DFT results

| Compound | Symmetry | Theory | Result | experimental value |
|---|---|---|---|---|
| β-tin Ge | I41/amd | r2SCAN meta-GGA | D$_{calc}$ 6.46 g/cm³; formation energy ΔE$_{cp}$ relative to the most competing phases 362 meV per atom; E$_{coh}$ per atom 3.52 eV atom⁻¹; N(E$_{F}$) 0.36 per eV per atom | Ge (diamond, Fd-3m): cohesive energy 3.9 eV per atom; Ge (fcc, Fd-3m): density 5.32 g/cm³ (293 K) |
| hexagonal Br1 La1 Se1 | P$\bar{6}$2m, No. 189 | GGA-PBE | magnetic moment 0.0 μB/atom | - |
| NaCaMn2O5 | Pmc21 | r2SCAN meta-GGA | magnetic moment 0.1 μB/atom | - |
| CsMnF4 | P4/mbm | GGA-PBE | calculated band-gap energy 1.2 eV | - |